FeCoPtNi5 in P4/mmm, No. 123, point defect Vac_Ni⁰ (next to 4 Fe and 8 Ni), 32-atom cell, from the pure elements by PBEsol => formation energy 1.78 eV
PtCuZn3Sn2 in P63/mmc, No. 194, point defect Vac_Sn⁰, 42-atom cell, from the pure elements by r2SCAN+rVV10 => formation energy 1.25 eV
Sc2Pd2Ga in Immm, (100) surface, 6.4 Å film by HSE06 => calculated band gap 0.00 eV
CoNi in P-3m1, No. 164, point defect Co_Ni⁰, 36-atom cell by r2SCAN => mean outward shift of the defect site's first shell of neighbours -0.004 Å, largest shift of a host atom 0.009 Å
NpPd2Si2 in I4/mmm, No. 139, (100) surface, 4.0 Å film by PET-OMat-S (machine-learned potential) (remark: not the ground state) => surface energy 1.47 J/m²
NbCoNiAl in F-43m, No. 216, point defect Al_Ni⁰, 32-atom cell by PBEsol (remark: doubtful) => net spin moment of the cell 3.427 μB
Ga19Sn2P15Sb6 in Cm, No. 8, far pair by r2SCAN-L => calculated gap between filled and empty levels 0.000 eV
CaHfN2 in R-3m, (10-10) surface, 9.4 Å film by r2SCAN => surface energy 3.28 J/m²
ordered Mg0.4Cd0.4Hg0.2S in Cm, No. 8, (010) surface, 8.2 Å film by HSE06 => calculated smallest direct gap 2.988 eV
Fr4HfTe4 in I-42m, (110) surface, 10.9 Å film by r2SCAN => electron affinity 1.66 eV
ZrNi3Zn2 in P-3m1, (10-10) surface, 3.6 Å film by AM05 => density of states within about 0.2 eV of the Fermi level 0.458 states/eV per atom
V3Ru2 in P4/mmm, No. 123, (110) surface, 8.4 Å film by r2SCAN => work function 4.69 eV